DFT results

TaNbO4 (I41md) / r²SCAN / minimum Ta–O interatomic distance 1.95 Å / minimum Nb–O interatomic distance 2.00 Å
Rb3Li2PdF9 (P-3m1) / r²SCAN / minimum Li–F interatomic distance 1.83 Å / minimum Pd–F interatomic distance 1.92 Å / minimum Rb–F interatomic distance 2.90 Å
V<sub>2</sub>MnAg<sub>2</sub>Se<sub>6</sub> (C2/m) / r²SCAN / minimum V–Se interatomic distance 2.45 Å / minimum Ag–Se interatomic distance 2.49 Å / minimum Mn–Se interatomic distance 2.49 Å
W<sub>4</sub>V<sub>2</sub>Ta<sub>3</sub> (P-3m1) / r²SCAN / minimum V–W interatomic distance 2.67 Å / minimum Ta–W interatomic distance 2.70 Å
Mo<sub>3</sub>Te<sub>2</sub>Se<sub>2</sub>S<sub>2</sub> (P3m1) / r2SCAN+rVV10 / minimum Mo–S interatomic distance 2.44 Å / minimum Mo–Se interatomic distance 2.53 Å / minimum Mo–Te interatomic distance 2.69 Å
CrCu<sub>2</sub>Te<sub>3</sub> (C2/m) / r²SCAN / minimum Cu–Te interatomic distance 2.55 Å / minimum Cr–Te interatomic distance 2.72 Å
CdHgSe<sub>2</sub> (Cm) / r2SCAN+rVV10 / minimum Cd–Se interatomic distance 2.64 Å / minimum Hg–Se interatomic distance 2.66 Å
AgSr<sub>2</sub>O<sub>3</sub> (Immm) / r²SCAN / minimum Ag–O interatomic distance 2.08 Å / minimum Sr–O interatomic distance 2.45 Å